DFT results

O$_2$ on the (211) surface of rhodium precovered with 5.6 chlorine atoms per nm², supercell area of 1.07 nm² | RPBE//rev-vdW-DF2 (remark: the same calculation in rev-vdW-DF2 missed its lab check on clean surfaces; an adsorbed state may be short-lived) | adsorption energy (negative values indicate binding): -0.10 eV
Mo(CH$_2$CHCHCH$_2$)$_3$ on CH$_2$CHCHCH$_2$/Mo(110) at a precoverage of 1.7 CH$_2$CHCHCH$_2$/nm², supercell area of 1.75 nm² | rev-vdW-DF2 (remark: this method missed its lab check on clean surfaces) | adsorption energy (negative values indicate binding): -3.82 eV